DFT results

compound  symmetry  case  method  remark  specific surface energy [J/m²]
(111) Ni<sub>5</sub>TiSc<sub>4</sub> surface  P4/mmm  no spin  r²SCAN  -  1.56
(001) Zn<sub>3</sub>LiNaO<sub>4</sub> surface  Cm  -  r²SCAN  may be polar  0.78
Sc4Sb3S  Cmmm  (201) surface  r²SCAN+rVV10  -  0.65
Gd2MoO6  C2/c  (42-1) surface  r²SCAN+U  -  0.83
(21-1) CrFeY<sub>2</sub>O<sub>6</sub> surface  P2<sub>1</sub>/c  -  r²SCAN+U  -  1.50
Sc6MoO12  R-3  (21-31) surface  r²SCAN  -  1.02
calcium thioaluminate (CaAl<sub>2</sub>S<sub>4</sub>)  Fddd  (001) face  r²SCAN  -  0.46
(11-1) ordered CuInSe<sub>0.5</sub>S<sub>1.5</sub> surface  C2  -  r²SCAN+rVV10  -  0.63
(010) Ga<sub>2</sub>Ca<sub>3</sub>P<sub>4</sub> surface  C2/c  -  r²SCAN+rVV10  -  0.83
(001) Ga<sub>2</sub>MgY<sub>2</sub> surface  P4/mbm  -  PBEsol  -  1.42
(103) Al<sub>2</sub>MgSiN<sub>4</sub> surface  I-42m  -  r²SCAN+rVV10  -  3.10
(010) PdMg<sub>4</sub>Y surface  Cmcm  -  r²SCAN  -  0.88
ZnSiN2  I-42d  (101) surface  r²SCAN  may be polar  2.87
(01-11) Al<sub>3</sub>O<sub>7</sub>P surface  R3m  -  r²SCAN  may be polar  1.82
(310) Ta<sub>3</sub>O<sub>7</sub>F surface  Cmmm  -  r²SCAN  -  0.84
Zr5N6  C2/m  (10-1) surface  PBEsol  -  1.34
(110) V<sub>3</sub>Sr<sub>2</sub>O<sub>9</sub> surface  Cc  -  r²SCAN  -  0.77
(100) CuLaBaTe<sub>3</sub> surface  Pnma  -  r²SCAN+rVV10  perhaps lowered by a distortion  0.59
(10-1) GaCa<sub>2</sub>GeN surface  P2<sub>1</sub>/m  -  r²SCAN  -  0.89
(011) Nb<sub>2</sub>O<sub>13</sub>Se<sub>4</sub> surface  Pc  -  r²SCAN  -  0.48
(001) Sn<sub>2</sub>Zr<sub>6</sub>O surface  P4/mnc  -  PBEsol  -  1.56
(010) HgAg<sub>2</sub>SiSeS<sub>3</sub> surface  Pc  -  r²SCAN  -  0.17
ScZr2In  I4/mmm  (001) surface  r²SCAN  -  1.46
YIr2Ga2  P4/nmm  (001) surface  r²SCAN  -  1.67